First-principles data

Crystal; Symmetry; Method; Result
SrTm₂S₄ (101); Pnma; r2SCAN; surface energy γ 0.81 J/m2
D8m W₅Si₃ (110); -; r2SCAN; surface energy γ 2.35 J/m2
Cu₂HgSnTe₂S₂ (001); C2; r2SCAN; surface energy γ 0.36 J/m2
ordered NaBr₀.₅Cl₀.₅; R3̄m; r2SCAN; formation energy per atom -1.95 eV atom⁻¹